The H–Sn complex (H_i–Sn_Si) in alpha-quartz O2Si (in its lowest form at each charge) was studied in HSE06 (remark: not checked against measurements), where its (+/0) thermodynamic transition level above the valence band edge equals 4.13 eV, its rate of change with pressure of ET − EV for the (+1/0) level equals 147 meV/GPa and its pressure coefficient of the energy separation from the (+1/0) level up to the CBM equals -42 meV/GPa. Within r2SCAN, the F–Cl complex (F_i–Cl_O) in monoclinic O2Zr in #14 (in its lowest form at each charge) (remark: not checked against measurements) is found to have a (2+/0) thermodynamic transition level above the valence band edge of 0.68 eV, a rate of change with pressure of ET − EV for the (+2/0) level of -35 meV/GPa and a pressure coefficient of the energy separation from the (+2/0) level up to the CBM of 36 meV/GPa. Within r²SCAN with HSE06 band edges, Mn on the Si site in zircon-type O4SiZr (remark: less sure for a partly filled d or f shell; the host's gap may be too narrow; this method missed its lab check) is found to have a (-/2-) thermodynamic transition level above the valence band edge of 4.60 eV and a (-/2-) thermodynamic transition level below the conduction band edge of 1.85 eV. Within r2SCAN, Ti on Al's site next to Y on Al's site in wurtzite AlN in P63mc (in its lowest form at each charge) (remark: not checked against measurements) is found to have a (+/0) thermodynamic transition level above the valence band edge of 3.19 eV, a rate of change with pressure of ET − EV for the (+1/0) level of 9 meV/GPa and a pressure coefficient of the energy separation from the (+1/0) level up to the CBM of 33 meV/GPa. Within G₀W₀@r²SCAN + r²SCAN relaxation energies, vanadium on the Li site in ferroelectric LiNbO3 in #161 (remark: less sure for a partly filled d or f shell; the host's gap is unsure; not converged with the cell's size; not checked against measurements) is found to have a (4+/3+) thermodynamic transition level above the valence band edge of 2.38 eV. Within DD-r²SCAN, the vacancy–Ge complex (V_O–Ge_Al) in α-Al2O3 (net spin 0 μB at charge +1 and 1 μB at charge 0) is found to have a (+/0) thermodynamic transition level above the valence band edge of 6.86 eV and a donor ionization energy (+/0) of 3.29 eV. The Si interstitial in monoclinic As2Te3 was studied in r²SCAN+rVV10 with HSE06 band edges (remark: a lower state may be missing; the guest may have taken a host atom's site; spin-orbit coupling matters here, and is left out; this method missed its lab check), where its (2+/0) thermodynamic transition level above the valence band edge equals 0.57 eV and its (2+/0) thermodynamic transition level below the conduction band edge equals 0.19 eV. Within HSE06, interstitial Mg in Ge4SeS3 in P-1 (an ordered alloy) (remark: a lower state may be missing; the guest may have taken a host atom's site; this method missed its lab check) is found to have a (2+/0) thermodynamic transition level above the valence band edge of 0.74 eV and a (2+/0) thermodynamic transition level below the conduction band edge of 0.90 eV. Within HSE06, the O–Ge complex (O_i–Ge_Y) in cubic O3Y2 (in its lowest form at each charge) (remark: not checked against measurements) is found to have a (2+/+) thermodynamic transition level above the valence band edge of 0.67 eV, a rate of change with pressure of ET − EV for the (+2/+1) level of -16 meV/GPa and a pressure coefficient of the energy separation from the (+2/+1) level up to the CBM of 45 meV/GPa. Pt on the Al site in Al3N4Y in #8 (an ordered alloy, on the 2a site with 4 N neighbours at a mean 1.95 Å) was studied in G₀W₀@r²SCAN + r²SCAN relaxation energies (remark: spin-orbit coupling matters here, and is left out; less sure for a partly filled d or f shell; a charge may not be stable; the host's gap may be too narrow; not converged with the cell's size; not checked against measurements), where its (-/2-) thermodynamic transition level above the valence band edge equals 2.67 eV and its (2-/3-) thermodynamic transition level above the valence band edge equals 2.79 eV. single Si adatom on a freestanding 1T-PtSe2 monolayer was studied in dielectric-dependent range-separated hybrid r²SCAN (remark: the same atoms are lower as another defect; such values missed their lab check), where its (2+/+) thermodynamic transition level above the valence band edge equals -0.14 eV, its (2+/+) thermodynamic transition level below the conduction band edge equals 2.61 eV, its defect level ε(+2/+1) with respect to the vacuum level equals -6.58 eV, its (+/0) thermodynamic transition level above the valence band edge equals 0.28 eV, its donor ionization energy (+/0) equals 2.19 eV and its defect level ε(+1/0) with respect to the vacuum level equals -6.16 eV. Pb on the Ca site in CaF2 in #225 was studied in G₀W₀@r²SCAN + r²SCAN relaxation energies (remark: spin-orbit coupling matters here, and is left out; the host's gap may be too narrow; not converged with the cell's size; not checked against measurements), where its (0/2-) thermodynamic transition level above the valence band edge equals 9.98 eV. The H–vacancy complex (H_i–V_Si) in β-N4Si3 (net spin 1 μB at charge 0 and 0 μB at charge -1) was studied in HSE06, where its acceptor ionization energy (0/-) equals 1.10 eV and its (0/-) thermodynamic transition level below the conduction band edge equals 4.67 eV. Within DD-r²SCAN, Ge on Hf's site in HfSiO4 in I41/amd (net spin 1 μB at charge -1 and 0 μB at charge -2) (remark: one charge is never the lowest (negative U)) is found to have a (-/2-) thermodynamic transition level above the valence band edge of 4.72 eV and a (-/2-) thermodynamic transition level below the conduction band edge of 3.87 eV. H on the As site in Al2AsSb in #115 (an ordered alloy) was studied in HSE06 (remark: spin-orbit coupling matters here, and is left out; a charge may not be stable), where its (0/2-) thermodynamic transition level above the valence band edge equals 1.29 eV and its (0/2-) thermodynamic transition level below the conduction band edge equals 0.05 eV. Li on the Hf site in tetragonal HfO2 was studied in DD-RSH-CAM (remark: not converged with the cell's size), where its (2+/+) thermodynamic transition level above the valence band edge equals 1.53 eV, its (2+/+) thermodynamic transition level below the conduction band edge equals 5.82 eV, its (+/-) thermodynamic transition level above the valence band edge equals 2.34 eV, its (+/-) thermodynamic transition level below the conduction band edge equals 5.01 eV, its (-/3-) thermodynamic transition level above the valence band edge equals 2.42 eV and its (-/3-) thermodynamic transition level below the conduction band edge equals 4.93 eV. Within PBEsol on r²SCAN geometries, an Ge atom inserted into amorphous SiBCN containing 8% H (mean over cells' lowest sites) (remark: not checked against measurements; the glass is a bond-switching model; the guest binds to a flaw of the glass in some cells; this method may prefer other sites; a charge between them is left out, as it didn't stay on the guest) is found to have a (2+/0) thermodynamic transition level above the valence band edge of 0.49 eV. Within DD-RSH-CAM, the Cr interstitial in HfO4Zr in #2 (an ordered alloy) (remark: a lower state may be missing; less sure for a partly filled d or f shell; this method missed its lab check) is found to have a (4+/3+) thermodynamic transition level above the valence band edge of 0.76 eV, a (4+/3+) thermodynamic transition level below the conduction band edge of 5.77 eV, a (3+/2+) thermodynamic transition level above the valence band edge of 2.74 eV, a (3+/2+) thermodynamic transition level below the conduction band edge of 3.79 eV, a (2+/+) thermodynamic transition level above the valence band edge of 4.80 eV and a (2+/+) thermodynamic transition level below the conduction band edge of 1.72 eV. Within G₀W₀@r²SCAN + r²SCAN relaxation energies, Nb on Al's site in YAG (Y3Al5O12) in Ia-3d (on the 16a site with 6 O neighbours at a mean 1.92 Å) (remark: less sure for a partly filled d or f shell; the host's gap may be too narrow; not converged with the cell's size; not checked against measurements) is found to have a (2+/+) thermodynamic transition level above the valence band edge of 4.21 eV. Hf on the Mg site in MgSe8Zn7 in #216 (an ordered alloy) was studied in HSE06 (remark: spin-orbit coupling matters here, and is left out; less sure for a partly filled d or f shell; the host's gap may be too narrow), where its (2+/+) thermodynamic transition level above the valence band edge equals 1.82 eV and its (2+/+) thermodynamic transition level below the conduction band edge equals 0.67 eV. Vanadium (V, which isn't a vacancy) on Si's site next to a vacancy of C in 4H-SiC in P63mc (in its lowest form at each charge) was studied in HSE06 (remark: the spin is unsure; not checked against measurements), where its (+/0) thermodynamic transition level above the valence band edge equals 1.54 eV, its rate of change with pressure of ET − EV for the (+1/0) level equals -7 meV/GPa and its pressure coefficient of the energy separation from the (+1/0) level up to the CBM equals 9 meV/GPa. Re on the Nb site in zeta-Nb2O5 was studied in DD-RSH-CAM (remark: spin-orbit coupling matters here, and is left out; less sure for a partly filled d or f shell; a charge may not be stable), where its (2+/+) thermodynamic transition level above the valence band edge equals 2.96 eV, its (2+/+) thermodynamic transition level below the conduction band edge equals 1.85 eV, its (+/0) thermodynamic transition level above the valence band edge equals 3.19 eV, its donor ionization energy (+/0) equals 1.62 eV, its acceptor ionization energy (0/-) equals 3.25 eV and its (0/-) thermodynamic transition level below the conduction band edge equals 1.57 eV. Within HSE06, Be on Ga's site next to Ca on Ga's site in wurtzite GaN in P63mc (in its lowest form at each charge) (remark: not checked against measurements) is found to have an acceptor ionization energy (0/-) of 0.83 eV, a rate of change with pressure of ET − EV for the (0/-1) level of -4 meV/GPa and a pressure coefficient of the energy separation from the (0/-1) level up to the CBM of 42 meV/GPa. Within DD-RSH-CAM, La on the Al site in Al3InP4 in #215 (an ordered alloy) (remark: less sure for a partly filled d or f shell) is found to have a (+/0) thermodynamic transition level above the valence band edge of 0.15 eV and a donor ionization energy (+/0) of 2.40 eV.